DFT results

a free-standing (101) film of 5 cation layers cut from tetragonal (P42/nmc) HfO2 (indexed on a 3.6 × 3.6 × 5.2 Å cell, with 4 × (O replaced by NH) on each face per 45 Å² cell) was studied in r²SCAN on r²SCAN+rVV10 geometries (remark: not checked against measurements; it may have no barrier to the lower form; only metastable), where its E_surf (mean of both faces, relative to the crystal and free NH3 and H2O at 0 K) equals 2.95 J m⁻², its relative energy (references: monoclinic P21/c bulk, free NH3 and free H2O, 0 K) equals 971.2 meV per cation and its surface functionalization energy per O replaced by NH (from the bare film, reactant NH3, byproduct H2O, negative if downhill) equals 1.141 eV.

Within HSE06 on r²SCAN+rVV10 geometries, a freestanding Hf0.5Zr0.5O2 membrane with (100) faces and 6 cation layers, derived from the centrosymmetric Pbcn polymorph (hkl relative to a 4.9 Å × 5.7 Å × 5.2 Å cell, alternating Hf and Zr cation planes, unpassivated) (remark: not checked against measurements) is found to have an E_surf (mean of both faces) of 1.88 J m⁻², a relative energy ΔE referenced to monoclinic P21/c bulk of 664.3 meV per cation, an energy of the parent bulk crystal relative to the bulk monoclinic (P21/c) phase of 84.1 meV per cation and a vacuum-level difference ΔE_vac between the two sides (absolute value) of 0.00 eV.

an isolated slab of 6 cation layers cleaved from bulk α-Al2O3 (corundum, R-3c) along the (11-20) plane (Miller indices referred to a 4.8 × 4.8 × 13.0 Å cell, 4 H2O adsorbed per 36 Å² surface cell on each side) was studied in one-shot HSE06 on r²SCAN+rVV10 orbitals and geometries (remark: the same calculation in r2SCAN+rVV10 missed its lab check), where its E_surf (mean of both faces, relative to the crystal and free H2O at 0 K) equals -0.25 J m⁻² and its integral adsorption energy per H2O, starting from the uncovered film (negative for exothermic uptake) equals -1.318 eV.

Within one-shot HSE06 on r²SCAN+rVV10 orbitals and geometries, a vacuum-separated ZrO2 (011) slab containing 8 cation layers and constructed from the monoclinic structure (space group P21/c) (exchange of one O for 2 F on both faces, 2 per face per 38 Å² cell) (remark: not checked against measurements) is found to have an E_surf (mean of both faces, relative to the crystal and free HF and H2O at 0 K) of -0.54 J m⁻², a relative energy (references: monoclinic P21/c bulk, free HF and free H2O, 0 K) of -159.6 meV per cation, a reaction energy relative to the bare film per O replaced by 2 F, consuming HF and releasing H2O (negative if favorable) of -2.398 eV and an IE shift vs. bare film (from bulk Ev, avg. of both faces) of 3.28 eV.

a (001)-cut slab of alpha-PbO2-type TiO2 (Pbcn) with 10 cationic layers and vacuum on both sides (bare slab, Miller indices for a 4.5 × 5.5 × 4.9 Å cell) was studied in LDA on r²SCAN+rVV10 geometries (remark: not checked against measurements), where its E_surf (mean of both faces) equals 1.45 J m⁻² and its vacuum-level difference ΔE_vac between the two sides (absolute value) equals 0.00 eV.

The (10-11) surface of Pd2Si (dipalladium silicide) (space group P-62m) (outer planes as cut: Pd/Pd/Pd/Si at depths of 0.0/0.3/0.8/1.0 Å) was studied in r²SCAN+rVV10//rev-vdW-DF2 (remark: not checked against measurements), where its E_surf (at mid-range chemical potentials) equals 1.95 J m⁻².

a free-standing (0001) film of 10 cation layers cut from layered hexagonal (P63/mmc) ZnO (indexed on a 3.4 × 3.4 × 4.4 Å cell, bare) was studied in r²SCAN on r²SCAN+rVV10 geometries (remark: not checked against measurements), where its E_surf (mean of both faces) equals 0.54 J m⁻², its energy relative to bulk wurtzite (P63mc) equals 186.1 meV per cation, its energy of the crystal that it was cut from relative to the bulk wurtzite (P63mc) phase equals 118.4 meV per cation and its vacuum-level difference ΔE_vac between the two sides (absolute value) equals 0.00 eV.

a freestanding (111)-oriented cubic fluorite CeO2 (Fm-3m) film 5 cation layers thick (double-sided H2O adsorption, 7 per side per 51 Å² cell) was studied in r²SCAN+rVV10 (remark: this method missed its lab check), where its E_surf (mean of both faces, relative to the crystal and free H2O at 0 K) equals -0.75 J m⁻² and its integral adsorption energy per H2O, starting from the uncovered film (negative for exothermic uptake) equals -0.820 eV.

The (110) surface of CuAl (space group C2/m) (outer planes as cut: Cu/Al/Cu/Al at depths of 0.0/0.2/0.6/1.0 Å, axes: 12.1 × 4.1 × 6.9 Å) was studied in rev-vdW-DF2 (remark: not checked against measurements), where its E_surf (at mid-range chemical potentials) equals 1.64 J m⁻², its E_surf (Al-poor limit) equals 1.66 J m⁻² and its E_surf (Al-rich limit) equals 1.62 J m⁻².

a free-standing (110) film of 11 cation layers cut from zinc blende (F-43m) GaN (bare slab, Miller indices for a 4.5 × 4.5 × 4.5 Å cell) was studied in PBEsol on r²SCAN+rVV10 geometries (remark: not checked against measurements), where its E_surf (mean of both faces) equals 1.94 J m⁻², its energy relative to bulk wurtzite (P63mc) equals 326.8 meV per cation, its energy of the crystal that it was cut from relative to the bulk wurtzite (P63mc) phase equals 11.9 meV per cation and its vacuum-level difference ΔE_vac between the two sides (absolute value) equals 0.00 eV.

Within rev-vdW-DF2, the (111) surface of PtAl2 (platinum dialuminide) (space group Fm-3m) (outer planes as cut: Al/Al/Pt/Al at depths of 0.0/1.7/2.6/3.4 Å) (remark: not checked against measurements) is found to have an E_surf (at mid-range chemical potentials) of 2.07 J m⁻², an E_surf (Al-poor limit) of 2.26 J m⁻² and an E_surf (Al-rich limit) of 1.87 J m⁻².

The (103) surface of Al3Ti (titanium trialuminide) (space group I4/mmm) (outer planes as cut: Ti/Al/Al/Al at depths of 0.0/0.6/1.1/1.7 Å, axes: 3.8 × 3.8 × 8.6 Å) was studied in RPBE//rev-vdW-DF2 (remark: not checked against measurements), where its E_surf (at mid-range chemical potentials) equals 2.30 J m⁻².